DFT-PBEsol run on rhombohedral CdBe3Se2Te2 in R3m finished: formation energy = -0.48 eV per atom
DFT (LDA) run on Ir2O2BrCl3 in C2 finished: theoretical Eg = 0.00 eV
DFT (LDA) run on trigonal AgNa2Cl3 in P-3m1, cell parameters taken from KNa2Cl3 finished: single-crystal elastic constant C33 = 34.92 GPa, single-crystal elastic constant C44 = 9.57 GPa, νH = 0.294, speed of sound (longitudinal, polycrystalline) = 3.319 km s⁻¹, S-wave velocity of the polycrystalline material = 1.792 km s⁻¹, Debye temperature derived from elastic moduli = 209.5 K
DFT (r2SCAN) run on Hf2Zr5C3N4 in R3m finished: formation energy = -1.65 eV per atom
r2SCAN+D3(BJ) run on cubic WO2 in Fm-3m finished: mean Fermi velocity ⟨vF⟩ = 1.994 10⁵ m/s
HSE06+D3(BJ) run on monoclinic HfPt2Se4Te2 in Cm, biaxial ε∥ = +1%, (001) plane finished: theoretical Eg = 0.36 eV
DFT-PBEsol run on Mo3InO9 in P6mm, +3.6% uniaxial strain along [0001] finished: magnetization M = 0.06 μB per atom
hybrid DFT (HSE06) run on tetragonal TaCo2Ni in I-4m2, [100], [001] shear strain component = +3% finished: density of states within about 0.2 eV of the Fermi energy = 0.329 states/eV per atom, electron spin polarization in an energy window around EF = -16.69 %, maximum local spin moment = 2.011 μ_B, ΔE vs. the undeformed cell = 4.658 meV per atom, stress in shear = 3.936 GPa